At the r2SCAN meta-GGA level, an added Zn atom in NiSi2 (Fm-3m) (having taken the site of one Si, which it pushed off) shows a Bader charge on Zn of 0.24 e, a Zn magnetic moment of 0 μB, an Ω$_{rel}$ of 16.2 Å3, a nearest Zn–Ni separation of 2.25 angstrom and a nearest Zn–Si separation of 2.28 angstrom.

At the r2SCAN meta-GGA level, one extra Zn atom in a BPSG network with three B and two P to every 14 Si (charge 0, mean over cells' lowest sites) (remark: the glass is a bond-switching model) shows a Bader charge on the Zn atom of 1.41 e and a total spin moment M$_{tot}$ of 0.0 μB.